DFT results

1. tetragonal Sr<sub>4</sub>Zn (I4/mmm, No. 139), neutral strontium vacancy defect (13-fold site), 25-atom supercell: r2SCAN mean outward shift of the defect site's first shell of neighbours -0.055 Å, largest shift of a host atom 1.673 Å
2. tetragonal Fe<sub>5</sub>Co<sub>3</sub>(1 0 0) surface (I4/mmm, No. 139), d<sub>slab</sub> = 4.0 Å: HSE06 theoretical band gap 0.00 eV
3. orthorhombic CsB<sub>2</sub>TaO<sub>6</sub> (Pmn2<sub>1</sub>, No. 31), rhenium-on-tantalum substitution, sublattice concentration 1/4: PBEsol0 net spin moment of the cell 2 μB, largest spin moment on one atom 1.033 μB
4. Y5ScPt6 (C2/m), neutral Pt vacancy (next to 6 Pt, 1 Sc and 7 Y), 24-atom cell, from the pure elements: OFR2 (remark: doubtful: it includes the strain energy of another functional's geometry) formation energy 2.11 eV
5. rhombohedral TiSn<sub>2</sub>S<sub>6</sub> (R-3, No. 148), nanosheet, 1 monolayer: LDA theoretical band gap 0.31 eV
6. trigonal La<sub>3</sub>BiSe<sub>2</sub>(10-10) surface (P-3m1, No. 164), d<sub>slab</sub> = 15.2 Å: LDA (remark: doubtful: it includes the strain energy of another functional's geometry) surface energy 1.10 J/m²
7. Sc3ZrCo8 (R3m), Hf substituting for Sc (next to 12 Co, 1 Sc and 3 Zr), 1 in 9: r2SCAN lattice constant a 4.805 Å, lattice constant c 23.54 Å, change in volume per atom 0.096 %
8. hexagonal Na<sub>3</sub>Ba<sub>3</sub>PBi<sub>2</sub>(10-10) surface (P-62m, No. 189), d<sub>slab</sub> = 21.7 Å: r2SCAN-L theoretical smallest direct gap 0.483 eV
9. orthorhombic InGa<sub>2</sub>P<sub>3</sub> (Pmn2<sub>1</sub>, No. 31), neutral gallium-on-phosphorus antisite (next to 1 Ga and 3 In), 24-atom supercell: RS-DDH (remark: doubtful: the moment doesn't fit the electron count, so bands are partly filled on this k-mesh) theoretical gap between filled and empty levels 0.000 eV, net spin moment of the cell 1 μB, largest spin moment on one atom 0.109 μB
10. rhombohedral ordered Cd<sub>0.25</sub>Zn<sub>0.75</sub>Se<sub>0.75</sub>Te<sub>0.25</sub> (R3m, No. 160), neutral zinc-on-tellurium antisite, pure-element reservoirs, 32-atom supercell: r2SCAN+D4 formation energy 3.88 eV
11. LiH3NI (P21), neutral H vacancy (site 2 of 3), 48-atom cell: rVV10 theoretical widest gap near the Fermi level 2.638 eV, theoretical gap between filled and empty levels 1.129 eV
12. tetragonal BaRhAl<sub>6</sub> (P4/mmm, No. 123), silicon-on-aluminum substitution (next to 5 Al), sublattice concentration 1/24: r2SCAN+SOC substitution energy -0.57 eV
13. CeY3S6 (P21/m), (010) surface, 3.9 Å film: PBEsol+SOC work function 3.85 eV
14. monoclinic Hf<sub>3</sub>GeO<sub>8</sub> (P2/m, No. 10): r2SCAN lattice constant a 4.723 Å, lattice constant b 3.153 Å, lattice constant c 9.474 Å
15. monoclinic BeAl<sub>6</sub>P<sub>2</sub>As<sub>5</sub> (C2, No. 5), well-separated dopants: PBEsol (remark: doubtful) interaction energy of the pair (negative for attraction) -0.152 eV
16. KTaS5 (P21/c), neutral S interstitial, 56-atom cell: r2SCAN theoretical widest gap near the Fermi level 1.633 eV, theoretical gap between filled and empty levels 1.633 eV